r2SCAN predicts that a Zn atom (bonded to 5 O; 3.06 Å from the defect) at an O vacancy holding one H (charge +1; as H on metal; the missing O was bonded to 2 Ga and 2 Zn; nearest metals Ga at 1.8 Å, Ga at 2.3 Å, Zn at 2.3 Å, Zn at 2.5 Å and Zn at 3.2 Å) in amorphous In-Ga-Zn oxide (In:Ga:Zn = 1:3:6) (remark: such values missed their lab check; a learned potential made the glass) has a ⁶⁷Zn quadrupolar coupling constant C_Q of 21.7 MHz and an electric field gradient asymmetry parameter of 0.38.